{"formula": "isolated system of one neutral silicon atom and one neutral barium atom", "case": "lowest electronic state found, relative to the separate atoms", "xc": "scalar-relativistic CCSD(T)", "remark": "not checked against measurements", "E_int at R = 2 Å [eV]": 2.355, "E_int at R = 2.2 Å [eV]": 0.443, "E_int at R = 2.4 Å [eV]": -0.330}
{"formula": "isolated system of one neutral germanium atom and one neutral strontium atom", "case": "lowest electronic state found, relative to the separate atoms", "xc": "scalar-relativistic LDA", "remark": "not checked against measurements", "E_int at R = 0.7 Å [eV]": 597.4, "E_int at R = 0.8 Å [eV]": 354.7, "E_int at R = 0.9 Å [eV]": 223.1, "E_int at R = 1 Å [eV]": 145.5, "E_int at R = 1.1 Å [eV]": 96.45, "E_int at R = 1.2 Å [eV]": 64.17}
{"formula": "an isolated pair of neutral Ar and Cs atoms", "case": "lowest electronic state found, relative to the separate atoms", "xc": "scalar-relativistic Hartree-Fock", "remark": "not checked against measurements", "E_int at R = 3.25 Å [eV]": 0.256, "E_int at R = 3.5 Å [eV]": 0.153, "E_int at R = 3.75 Å [eV]": 0.103}
{"formula": "isolated system of one neutral sodium atom and one neutral antimony atom", "case": "lowest electronic state found, relative to the separate atoms", "xc": "scalar-relativistic Hartree-Fock", "remark": "not checked against measurements", "E_int at R = 1.8 Å [eV]": 6.357, "E_int at R = 2 Å [eV]": 3.455, "E_int at R = 2.2 Å [eV]": 1.679, "E_int at R = 2.4 Å [eV]": 0.560, "E_int at R = 2.6 Å [eV]": -0.014}
{"formula": "isolated system of one neutral chlorine atom and one neutral tin atom", "case": "lowest electronic state found, relative to the separate atoms", "xc": "scalar-relativistic Hartree-Fock", "remark": "not checked against measurements", "E_int at R = 0.25 Å [eV]": 8939.5, "E_int at R = 0.3 Å [eV]": 5978.9, "E_int at R = 0.35 Å [eV]": 4086.2, "E_int at R = 0.4 Å [eV]": 2867.4, "E_int at R = 0.45 Å [eV]": 2079.2, "E_int at R = 0.5 Å [eV]": 1551.3}
{"formula": "isolated system of one neutral tin atom and one neutral tantalum atom", "case": "lowest electronic state found, relative to the separate atoms", "xc": "scalar-relativistic LDA", "remark": "not checked against measurements", "E_int at R = 0.4 Å [eV]": 8055.0, "E_int at R = 0.45 Å [eV]": 5546.0, "E_int at R = 0.5 Å [eV]": 3931.8, "E_int at R = 0.6 Å [eV]": 2131.2, "E_int at R = 0.7 Å [eV]": 1217.1, "E_int at R = 0.8 Å [eV]": 713.0}
{"formula": "an isolated pair of neutral Mn and Pt atoms", "case": "lowest electronic state found, relative to the separate atoms", "xc": "scalar-relativistic PBE0", "remark": "not checked against measurements; lacks spin-orbit coupling, which matters here", "E_int at R = 1.6 Å [eV]": 6.224, "E_int at R = 1.8 Å [eV]": 0.230, "E_int at R = 2 Å [eV]": -2.081}
{"formula": "isolated system of one neutral copper atom and one neutral selenium atom", "case": "lowest electronic state found, relative to the separate atoms", "xc": "scalar-relativistic Hartree-Fock", "remark": "not checked against measurements", "E_int at R = 0.6 Å [eV]": 866.2, "E_int at R = 0.7 Å [eV]": 504.1, "E_int at R = 0.8 Å [eV]": 293.0, "E_int at R = 0.9 Å [eV]": 168.1, "E_int at R = 1 Å [eV]": 99.60, "E_int at R = 1.1 Å [eV]": 61.09}